Calculated properties

low-density a-InGaZnO4 (ρ = 5.24 g/cm³), O atom (bonded to 1 In and 2 Ga; 3.14 Å from the defect) at interstitial H (charge +1; as a hydroxyl; nearest metals In at 2.6 Å, In at 2.7 Å, Ga at 3.0 Å, Ga at 3.1 Å and Zn at 3.1 Å) by LAK on r2SCAN geometries (remark: such values missed their lab check; a learned potential made the glass) => quadrupole coupling C_Q of ¹⁷O 4.50 MHz
amorphous mixed oxide of indium, gallium and zinc in the atomic proportions 3:1:1, O atom (bonded to 2 In and 1 Zn; 2.73 Å from the defect) at an O vacancy holding two H (charge +2; as one H on metal and a hydroxyl; the missing O was bonded to 2 In and 2 Zn; nearest metals In at 2.0 Å, Zn at 2.2 Å, In at 2.4 Å, Zn at 2.7 Å and Zn at 3.1 Å) by LAK on r2SCAN geometries (remark: such values missed their lab check; a learned potential made the glass) => quadrupole coupling C_Q of ¹⁷O -2.90 MHz
amorphous In-Ga-Zn oxide (In:Ga:Zn = 1:3:2), O atom (bonded to 1 In and 2 Ga; 3.82 Å from the defect) at interstitial H (charge +1; as a hydroxyl; nearest metals Ga at 2.4 Å, Ga at 2.5 Å, Ga at 2.5 Å, Ga at 2.7 Å and In at 3.2 Å) by HSE06 on r2SCAN geometries (remark: such values missed their lab check; a learned potential made the glass) => quadrupole coupling C_Q of ¹⁷O 5.32 MHz